DFT results

We ran r2SCAN+rVV10 on EtNH2 adsorbed on Si(111), with one H on each top Si atom (coverage 0.87 per nm², intact) and found that its shortest intermolecular-type (nonbonded) H···H distance, adsorbed species to surface is 2.29 angstrom and its largest Δr(C–H) upon adsorption is 0.011 angstrom.